First-principles data

orthorhombic ordered MoS1.5Se0.5 (No. 31), antimony-for-molybdenum substitution (SbMo) (next to 3 S and 3 Se), 25% Sb doping by PBE+D3(BJ) -> a-axis length 3.220 Å, cell length b 12.30 Å, unit cell dimension c 5.810 Å, mean dopant–neighbour distance over the 6 closest atoms 2.649 Å, relative change in volume per atom 7.075 %
R8 Ge, substitutional arsenic impurity (AsGe) (site 2 of 2), 1/32 substitution by DFT (PBE) -> mean density of states in a window of roughly ±0.4 eV centred on EF 0.192 states/eV per atom